Simulation summary

r2SCAN+SOC predicts that the (110) surface of ZrAgAl (I4mm) (10.7 Å film) has an electron work function of 4.0 eV.
DFT (r2SCAN) gives the (110) surface of Pd2ZnIn (Fm-3m) (6.7 Å film) an electron work function of 4.6 eV.
HSE12s predicts that the La3Ir2PtSn3(10-10) surface (No. 189) (film thickness 13.0 Å) has an electron work function of 2.7 eV.
HISS predicts that a 2D slab of Ta2Te2Se has an electron work function of 5.0 eV.
optPBE-vdW gives the Hf3Zn2(101) surface (No. 123) (film thickness 12.7 Å) an electron work function of 4.2 eV.
DFT (PBEsol) predicts that the Ir5CoAl4(110) surface (No. 123) (film thickness 4.2 Å) has an electron work function of 5.1 eV.
DFT (r2SCAN) predicts that the NiAuIn2(10-10) surface (No. 164) (film thickness 7.2 Å) has an electron work function of 4.0 eV.
DFT (PBEsol) gives an As_{Te} center (site 1 of 4) in a sheet of SnGeSb4Te8 (sublattice concentration 1/16) an electron work function of 4.9 eV.
optPBE-vdW predicts that the Ca2BiS(11-20) surface (No. 166) (film thickness 8.0 Å) has an electron work function of 3.6 eV.
PBEsol+SOC predicts that a (110)-oriented film of LaSb (roughly 15 angstroms thick) (remark: doubtful) has an electron work function of 3.6 eV.
r2SCAN+SOC predicts that the Pt5Sn(010) surface (No. 65) (film thickness 11.9 Å) has an electron work function of 5.4 eV.
MS-PBEl predicts that the (100) surface of HfFeP (Pnma) (15.5 Å film) has an electron work function of 4.6 eV.
TASK gives the (110) surface of Ta2AuAl (P4mm) (4.0 Å film) an electron work function of 4.3 eV.
HISS gives the MoRhP(010) surface (No. 62) (film thickness 3.9 Å) an electron work function of 4.5 eV.
DFT (r2SCAN) predicts that a (110)-oriented film of VMnAl2 (~12 Å thick, outermost Al replaced by Ga) (remark: doubtful) has an electron work function of 4.3 eV.
DFT (PBEsol) gives the (100) surface of Ir2Pt (I4/mmm) (8.2 Å film) an electron work function of 5.2 eV.
DFT (PBEsol) predicts that the PtAg(010) surface (No. 59) (film thickness 9.4 Å) (remark: doubtful: the cells may differ in a second way, such as a distortion that only some of them made, so their differences needn't come from the stated change) has an electron work function of 5.2 eV.
DFT (PBEsol) predicts that the Pd8As2P(100) surface (No. 12) (film thickness 6.7 Å) has an electron work function of 4.8 eV.
DFT (r2SCAN) predicts that the Ti4AgZn(110) surface (No. 123) (film thickness 6.2 Å) has an electron work function of 4.2 eV.
DFT (PBEsol) predicts that the Y4ZnGa3(100) surface (No. 44) (film thickness 4.0 Å) has an electron work function of 2.9 eV.
hybrid DFT (HSE06) gives a (110)-oriented film of ordered CoGa0.5Al0.5 (~8 Å thick, outermost Al replaced by Mn) (remark: doubtful) an electron work function of 4.7 eV.
DFT (r2SCAN) gives the Sc6C2Bi3(101) surface (No. 139) (film thickness 13.0 Å) an electron work function of 3.2 eV.
DFT (r2SCAN) gives the MgSc2Fe(110) surface (No. 123) (film thickness 4.4 Å) an electron work function of 3.4 eV.
DFT (r2SCAN) gives the Y4RuIr2(0001) surface (No. 166) (film thickness 15.5 Å) an electron work function of 2.8 eV.
DFT (PBEsol) predicts that the (001) surface of Au5Ag6Cu (Immm) (6.0 Å film) has an electron work function of 4.8 eV.
DFT (r2SCAN) gives the (110) surface of AgAuPdSn (F-43m) (4.6 Å film) (remark: doubtful) an electron work function of 4.4 eV.
DFT (PBEsol) predicts that the AgCuF6(11-20) surface (No. 148) (film thickness 10.5 Å) has an electron work function of 8.8 eV.
DFT (r2SCAN) predicts that the ScCo6Ge6(10-11) surface (No. 191) (film thickness 3.8 Å) has an electron work function of 4.7 eV.
hybrid DFT (HSE06) gives the ScPt3Al2(10-10) surface (No. 194) (film thickness 11.1 Å) an electron work function of 4.4 eV.
DFT (r2SCAN) predicts that the Mn2FePdNi2(110) surface (No. 99) (film thickness 7.7 Å) has an electron work function of 4.5 eV.
DFT (r2SCAN) gives a (100)-oriented film of BaAgSb (~7 Å thick, indexed on the ordered crystal's axes, outermost Ag replaced by Au) an electron work function of 3.3 eV.
hybrid DFT (HSE06) predicts that the (100) surface of ScNbSi (I4/mmm) (3.8 Å film) has an electron work function of 3.4 eV.